1. α-cristobalite SiO<sub>2</sub>(101) slab bearing 4.9 single silanols (≡Si-OH) per square nanometer of surface, band of the Hf-O stretch of OH bonded to Hf (mixed with the Hf-O stretch of O bonded to Hf and Si; the lower in wavenumber of 2 such; one mode per cell) at the reacting site after the step Hf-O-H* + SiH(NMe2)3 → Hf-O-SiH(NMe2)2* + HNMe2 (earlier: HfCl4 binds at O-H and loses Cl as HCl, then H2O replaces the grafted group's Cl with OH, releasing HCl (three times)), supercell cross-section 1.6 nm²: rev-vdW-DF2 (remark: not checked against measurements; the product may have lower forms; less sure, as it couples to atoms that were held) IR intensity per cell with the field normal to the surface 11 km/mol
2. hydrogen-terminated silicon (100)-(2×1) with one hydrogen atom at each end of every dimer, band of the antisymmetric C-H stretch of CH2 bonded to two C (one mode per cell) at the reacting site after the step Si-H* + Ru(EtCp)(dmpd) → Si-Ru(EtCp)* + Hdmpd (dmpd = 2,4-dimethylpentadienyl), supercell cross-section 1.2 nm²: DFT-PBEsol (remark: not checked against measurements; the product may have lower forms) IR intensity per cell with the field normal to the surface 0.4 km/mol